- Si2CN4 (Aea2, orthorhombic), Ti-on-C substitution (Ti_C): HSE06 hybrid DFT minimum Ti–N interatomic distance in charge state +2 1.73 Å, displacement of Ti from the lattice site in charge state +2 1.94 Å, minimum Ti–N interatomic distance in charge state +1 1.68 Å, displacement of Ti from the lattice site in charge state +1 1.79 Å, minimum Ti–N interatomic distance in charge state 0 1.72 Å, displacement of Ti from the lattice site in charge state 0 1.11 Å